DFT results

r²SCAN on r²SCAN+rVV10 geometries predicts that an O atom (in a molecule with no bond to the surface; bonded to C; one of 6 alike) of intact adsorbed W(CO)6 on OH-terminated amorphous SiO2 (4.1 OH nm⁻²) (0.69 nm⁻² coverage) (remark: one small patch, and a learned potential made the glass; the surface is metastable, as it has a lower form) has a net Bader charge of the oxygen atom in the ground state of -1.13 e, a q_Bader(O) with the core hole (hole charge included) of -0.66 e, a core-hole-induced increase in the adsorbate's Bader electron count (overestimates CT) of 0.04 and a spread of initial-state O 1s binding-energy shifts over like sites (maximum minus minimum) of 0.34 eV.